DFT results

r²SCAN gives the (001) surface of Mn3Si (Pmmn) (ending in Mn over Si) an outer atoms move out from slab middle (Mn) of 0.02 Å.
r²SCAN predicts that the (111) surface of Pd2TiIn (Fm-3m) (ending in half a plane of In over Pd) has an outer atoms move out from slab middle (In) of -0.13 Å.
r2SCAN+rVV10 gives a (201) slab of Sr3AlSb3 (No. 64) (top layer Sr, then Sb, Sr, Sb, Al, Sr, Sb and Sr) an outer atoms move out from slab middle (Sr) of -0.29 Å.
r²SCAN predicts that a (100) slab of HfTaN (No. 129) (top layer HfTaN, then HfTaN) has an outer atoms move out from slab middle (N) of -0.24 Å, an outer atoms move out from slab middle (Hf) of -0.24 Å and an outer atoms move out from slab middle (Ta) of 0.10 Å.
r²SCAN predicts that the (10-10) surface of NbCrSi (P-62m) (ending in Nb over Si) has an outer atoms move out from slab middle (Nb) of -0.23 Å.
r²SCAN gives the (001) surface of scheelite-type LuVO4 (I41/a) (ending in 2 O over LuV) an outer atoms move out from slab middle (O) of -0.01 Å.
r²SCAN gives the (001) surface of Ca2Pt2Ag (Immm) (ending in Ca over Pt2Ag) an outer atoms move out from slab middle (Ca) of -0.18 Å.
r2SCAN+rVV10 gives the (100) surface of CsSbSe2 (P21/c) (ending in CsSe over Se) an outer atoms move out from slab middle (Se) of 0.13 Å and an outer atoms move out from slab middle (Cs) of -0.14 Å.
r²SCAN predicts that a (011) slab of SrIrIn6 (No. 51) (top layer Sr (out of SrIn2), then In, In, 2 In (out of SrIn2) and Ir) has an outer atoms move out from slab middle (Sr) of -0.42 Å.
r²SCAN gives the (101) surface of MnPdSb4 (P2/m) (ending in Sb over Sb and MnPd) an outer atoms move out from slab middle (Sb) of -0.10 Å.
r²SCAN predicts that a (0001) slab of Ir3Si2 (No. 164) (top layer a half layer of Ir, then Si) has an outer atoms move out from slab middle (Ir) of -0.26 Å.
r²SCAN predicts that a (110) slab of Ag4SiO4 (No. 86) (top layer Ag, then O) has an outer atoms move out from slab middle (Ag) of -0.54 Å.
r²SCAN predicts that a (100) slab of zircon-type YVO4 (top layer O, then YVO2) has an outer atoms move out from slab middle (O) of -0.06 Å.
r²SCAN gives a (103) slab of SrRu2As2 (No. 139) (top layer Ru, then As) an outer atoms move out from slab middle (Ru) of -0.26 Å.
r2SCAN+rVV10 predicts that a (100) slab of Pa3Sb4 (No. 220) (top layer a half layer of Pa, then 2 Sb) has an outer atoms move out from slab middle (Pa) of -0.46 Å.